crystal & system & functional & remark & quadrupole coupling C_Q of ¹⁷O [MHz] & field-gradient asymmetry η \\
\hline
amorphous InGaZnO$_4$ & O atom (bonded to 2 In and 2 Zn; 3.24 Å from the defect) at interstitial H (charge -1; as H on metal; nearest metals Zn at 1.7 Å, Ga at 1.9 Å, In at 3.0 Å, In at 3.3 Å and Zn at 3.4 Å) & r2SCAN & such values missed their lab check; a learned potential made the glass; usually not the lowest form at this charge & -2.41 & 0.34 \\